{"compound": "bare copper(111)", "system": "reaction HfCp(NMe2)3 → C11H22HfN3* + H* (by C-H scission; HfCp(NMe2)3 = (cyclopentadienyl)tris(dimethylamido)hafnium) at a full inhibitor layer of trichloro(propyl)silane (bound by Si(nPr)Cl3 → SiC3H7Cl2* + Cl*; 2.0 per nm²), 10 Pa gas pressure, 1.48 nm² cell", "method": "transition-state theory on r2SCAN+rVV10", "remark": "not checked against measurements; the inhibitors move aside, over an unknown barrier; with estimated vibrations", "Arrhenius E_a of the reaction from the adsorbed state at 250 °C [eV]": 0.74, "lg(A/s⁻¹) for the forward reaction of the adsorbed reactant, T = 250 °C": 12.7, "log10 of the forward rate constant from the adsorbed state (s⁻¹) at 250 °C": 5.6, "log10 of the reaction probability at 250 °C": -6.4}
{"compound": "bare Ru(0001)", "system": "reaction HfCl4 → HfCl3* + Cl* at a full inhibitor layer of butanethiol (bound by BuSH → C4H9S* + ½ H2; 5.7 per nm²), 1.57 nm² cell, gas at 10 Pa", "method": "transition-state theory on r2SCAN+rVV10", "remark": "not checked against measurements; from a constrained structure, not a true saddle; the inhibitors move aside, over an unknown barrier; the top may be a constrained point on the way into the layer; with estimated vibrations", "Arrhenius E_a of the reaction from the adsorbed state at 250 °C [eV]": 2.00, "lg(A/s⁻¹) for the forward reaction of the adsorbed reactant, T = 250 °C": 12.1, "log10 of the forward rate constant from the adsorbed state (s⁻¹) at 250 °C": -7.2, "log10 of the reverse rate constant in s⁻¹ at 250 °C": 4.7, "log10 of forward reaction events per site per second at 250 °C, disregarding the reverse reaction": -17.0}
{"compound": "amorphous SiO2 with 4.1 OH per nm²", "system": "reaction O-H* + Ru(acac)3 → O-Ru(acac)2* + Hacac (Ru(acac)3 = tris(acetylacetonato)ruthenium) at a full inhibitor layer of acetic acid (bound by AcOH + OH* → C2H3O2* + H2O; 3.4 per nm²), less one molecule per cell,, 1.45 nm² cell, gas at 10 Pa", "method": "transition-state theory on rev-vdW-DF2//r2SCAN+rVV10", "remark": "not checked against measurements; crowded by its periodic images; from a constrained structure, not a true saddle; one patch of a glass that a learned potential made; the slab has a lower form; the top may be a constrained point on the way into the layer; with estimated vibrations", "Arrhenius E_a of the reaction from the adsorbed state at 250 °C [eV]": 1.82, "log10 of the forward rate constant from the adsorbed state (s⁻¹) at 250 °C": -7.0}
{"compound": "a-Al₂O₃ slab with 7.2 surface OH per nm²", "system": "reaction O-H* + MoO2Cl2 → O-MoO2Cl* + HCl at a full inhibitor layer of tris(dimethylamino)(methyl)silane (bound by SiMe(NMe2)3 + H* → SiC5H15N2* + C2H7N; 1.8 per nm²), less one molecule per cell,, 10 Pa gas pressure, 1.11 nm² cell", "method": "transition-state theory on optB88-vdW//r2SCAN+rVV10", "remark": "not checked against measurements; one patch of a glass that a learned potential made; other bonds change too; the slab has a lower form; with estimated vibrations", "Arrhenius E_a of the reaction from the adsorbed state at 400 °C [eV]": 0.42, "log10 of the forward rate constant from the adsorbed state (s⁻¹) at 400 °C": 10.0, "log10 of the reverse rate constant in s⁻¹ at 400 °C": 8.5, "activation energy from the local Arrhenius slope for gaseous product desorption at 400 °C [eV]": 0.78, "log10[k_des(product) (s⁻¹)] at 400 °C": 9.8, "log10 of the reaction probability at 400 °C": 0.0}
{"compound": "bare TiN(100)", "system": "reaction Ru(tmm)(CO)3 → Ru(tmm)(CO)2* + CO* (Ru(tmm)(CO)3 = tricarbonyl(trimethylenemethane)ruthenium) at a full inhibitor layer of pyridine (bound by pyridine → C5H4N* + ½ H2; 4.5 per nm²), less one molecule per cell,, 1.78 nm² cell, gas at 10 Pa", "method": "transition-state theory on rev-vdW-DF2//r2SCAN+rVV10", "remark": "not checked against measurements; with estimated vibrations", "Arrhenius E_a of the reaction from the adsorbed state at 250 °C [eV]": 1.87, "log10 of the forward rate constant from the adsorbed state (s⁻¹) at 250 °C": -6.7, "log10 of the reverse rate constant in s⁻¹ at 250 °C": 0.6, "log10 of forward reaction events per site per second at 250 °C, disregarding the reverse reaction": -17.4}
{"compound": "Cu2O(100) with 5.6 bridging OH per nm² (a model of copper's native oxide)", "system": "reaction O-H* + MoCl5 → O-MoCl4* + HCl at a full inhibitor layer of aniline (bound by aniline + OH* → C6H6N* + H2O; 4.2 per nm²), less one molecule per cell,, 1.43 nm² cell, gas at 10 Pa", "method": "transition-state theory on rev-vdW-DF2//r2SCAN+rVV10", "remark": "not checked against measurements; an unconfirmed saddle; the adsorbed precursor is ionized, so this holds only at about one per cell; with estimated vibrations", "Arrhenius E_a of the reaction from the adsorbed state at 400 °C [eV]": 1.09, "log10 of the forward rate constant from the adsorbed state (s⁻¹) at 400 °C": 3.5}
{"compound": "amorphous HfO2 with 6.7 OH per nm²", "system": "reaction O-H* + HfCl4 → O-HfCl3* + HCl at a full inhibitor layer of trimethoxy(propyl)silane (bound by Si(nPr)(OMe)3 + H* → SiC5H13O2* + CH4O; 2.5 per nm²), less one molecule per cell,, 1.19 nm² cell, gas at 10 Pa", "method": "transition-state theory on HSE06-D3(BJ)//r2SCAN+rVV10", "remark": "not checked against measurements; one patch of a glass that a learned potential made; with estimated vibrations", "Arrhenius E_a of the reaction from the adsorbed state at 250 °C [eV]": 0.72, "log10 of the forward rate constant from the adsorbed state (s⁻¹) at 250 °C": 6.2, "log10 of the reverse rate constant in s⁻¹ at 250 °C": 8.1, "activation energy from the local Arrhenius slope for gaseous product desorption at 250 °C [eV]": 0.33, "log10[k_des(product) (s⁻¹)] at 250 °C": 11.1, "log10 of the reaction probability at 250 °C": 0.0}
{"compound": "bare W(110)", "system": "reaction HfCp(NMe2)3 → C11H22HfN3* + H* (by C-H scission; HfCp(NMe2)3 = (cyclopentadienyl)tris(dimethylamido)hafnium), 1.13 nm² cell, gas at 10 Pa", "method": "transition-state theory on rev-vdW-DF2//r2SCAN+rVV10", "remark": "this method missed its lab check on sticking probabilities; crowded by its periodic images; the adsorbed molecule has a nearly broken bond", "Arrhenius E_a of the reaction from the adsorbed state at 250 °C [eV]": 0.81, "log10 of the forward rate constant from the adsorbed state (s⁻¹) at 250 °C": 3.0}
{"compound": "amorphous Si₃N₄ with surface densities of 4.3 NH₂ and 4.3 NH per nm²", "system": "reaction N-H* + Ru(EtCp)2 → N-Ru(EtCp)* + EtCpH (Ru(EtCp)2 = bis(ethylcyclopentadienyl)ruthenium) at a full inhibitor layer of 1,2,4-triazole (bound by triazole + NH2* → C2H2N3* + NH3; 3.4 per nm²), 10 Pa gas pressure, 1.16 nm² cell", "method": "transition-state theory on HSE06-D3(BJ)//r2SCAN+rVV10", "remark": "not checked against measurements; its edge-sharing tetrahedra may be unusually reactive; one patch of a glass that a learned potential made; the slab has a lower form; with estimated vibrations", "Arrhenius E_a of the reaction from the adsorbed state at 250 °C [eV]": 3.34, "log10 of the forward rate constant from the adsorbed state (s⁻¹) at 250 °C": -19.3, "log10 of the reverse rate constant in s⁻¹ at 250 °C": 2.5, "activation energy from the local Arrhenius slope for gaseous product desorption at 250 °C [eV]": 0.67, "log10[k_des(product) (s⁻¹)] at 250 °C": 12.0, "log10 of the reaction probability at 250 °C": -29.5}
{"compound": "amorphous TiO2 with 4.1 OH per nm²", "system": "reaction Ru(tmm)(CO)3 → Ru(tmm)(CO)2* + CO (Ru(tmm)(CO)3 = tricarbonyl(trimethylenemethane)ruthenium) at a full inhibitor layer of acetylacetone (enol) (bound by Hacac + OH* → C5H7O2* + H2O; 2.0 per nm²), less one molecule per cell,, 1.46 nm² cell, gas at 10 Pa", "method": "transition-state theory on rev-vdW-DF2//r2SCAN+rVV10", "remark": "not checked against measurements; from a constrained structure, not a true saddle; one patch of a glass that a learned potential made; with estimated vibrations", "Arrhenius E_a of the reaction from the adsorbed state at 250 °C [eV]": 1.75, "log10 of the forward rate constant from the adsorbed state (s⁻¹) at 250 °C": -4.1, "log10 of the reverse rate constant in s⁻¹ at 250 °C": 6.8, "log10 of the reaction probability at 250 °C": -16.8}
{"compound": "bare molybdenum(110)", "system": "reaction Mo(cht)(CO)3 → Mo(cht)(CO)2* + CO* (Mo(cht)(CO)3 = tricarbonyl(cycloheptatriene)molybdenum) at a full inhibitor layer of (dimethylamino)trimethylsilane (bound by SiMe3(NMe2) → SiC5H14N* + ½ H2; 2.0 per nm²), less one molecule per cell,, 10 Pa gas pressure, 1.54 nm² cell", "method": "transition-state theory on rev-vdW-DF2//r2SCAN+rVV10", "remark": "not checked against measurements; from a constrained structure, not a true saddle; with estimated vibrations", "Arrhenius E_a of the reaction from the adsorbed state at 250 °C [eV]": 0.01, "log10 of the forward rate constant from the adsorbed state (s⁻¹) at 250 °C": 13.0, "log10 of the reverse rate constant in s⁻¹ at 250 °C": 11.8, "log10 of forward reaction events per site per second at 250 °C, disregarding the reverse reaction": 4.1}